compound & system & functional & quadrupole coupling eQVzz/h of ²⁷Al [MHz] & net spin on the atom (in its Voronoi cell) [electrons] \\
\hline
2H-AlN & Li on the Al site complexed with Ga on the Al site ($\mathrm{Li_{Al}}$–$\mathrm{Ga_{Al}}$), charge +1, spin 3/2, about Cs symmetry, nucleus: Al with 4 N at 1.87 to 1.89 Å, 3.81 Å from the atom with the most spin, mean of 2 alike & r2SCAN on HSE06 geometries & 3.17 & -0.003 \\